Calculated properties

We ran LAK on Hf9 Nb2 O3 Ta1 (P-3m1, #164) (remark: doubtful: it includes the strain energy of another functional's geometry) and found that its energy of mixing from Hf3NbO and Hf3TaO in the Pm-3m structure is -0.754 meV/atom.